We ran r2SCAN with HSE06 band edges on a Si_{N} center in CaCN2 [No. 166] (remark: further charges may be stable) and found that its emission width at 300 K (electron capture at charge 0) is 0.58 eV.
When a V_{Se} center in ordered Mg0.5Zn0.5Te0.5Se0.5 [No. 160] is calculated with r2SCAN+rVV10 with HSE06 band edges, the emission width at 300 K (electron capture at charge +2) is 0.52 eV.
When Mg vacancy in MgCN2 [R-3m] is calculated with r2SCAN with HSE06 band edges (remark: further charges may be stable), the emission width at 300 K (electron capture at charge -1) is 0.60 eV.
We ran r2SCAN+rVV10 with HSE06 band edges on a Br_{Se} center in layered monoclinic GeSe2 (site 4e at 0.23 0.12 0.9) and found that its emission width at 300 K (hole capture at charge 0) is 0.48 eV.